First-principles data

## reaction Ni(iPr-amd)2* → Ni(CH3CH(CH3)NC(CH3)NC(CH3)CH3)(iPr-amd)* + H* on Al-terminated Ni2Al3(10-11), iPr-amd: N,N'-diisopropylacetamidinate
harmonic transition-state theory on r2SCAN+rVV10//rev-vdW-DF2 results
remark: the same calculation in rev-vdW-DF2 missed its lab check on barriers; the barrier may be far too high, as the path may not begin at the reactant's lowest pose
lg(k_fwd/s⁻¹) at 200 °C: -2.5
lg(k_fwd/s⁻¹) at 300 °C: 0.3
lg(k_fwd/s⁻¹) at 400 °C: 2.2
log10 of the reverse reaction rate per site in s⁻¹ at unit coverages and 300 °C: -2.6
log10 of the reaction probability per incident gas molecule at 300 °C: 0.0